Calculated properties

Formula  System  Theory  Remark  Result
inward diffusion of O at the Ir(111) surface  1.7 O atoms/nm², from its most stable site on the surface to that up to 2.15 Å deep  BEEF-vdW + harmonic transition-state theory on rescaled rev-vdW-DF2 geometries and vibrations  -  log10 of the rate constant in s⁻¹ (200 °C) -18.6; log10 of the rate constant in s⁻¹ (300 °C) -13.2; log10 of the rate constant in s⁻¹ (400 °C) -9.3
hydrogenated amorphous silicon nitride (SiN:H) with 20% H (modelled as Si44N62H26)  reaction Si-N + NH3 → Si-NH2 + H-N of one molecule with one Si-N bond, at one 1.72 Å bond picked as typical, with the attacked Si bonded to 4 N, and the leaving N to 3 Si at angles of 123° and 147° to the bond  transition-state theory on r2SCAN+rVV10  not checked against measurements; the glass is a bond-switching model; other bonds change too; may be several orders of magnitude too high; the attacked bond doesn't fully break; no tunnelling or back reaction  log10 of the rate constant in s⁻¹ (once the molecule is beside the bond, 25 °C) -56.3; log10 of the rate per bond in s⁻¹ (in equilibrium with the gas at 1 bar, 25 °C) -61.5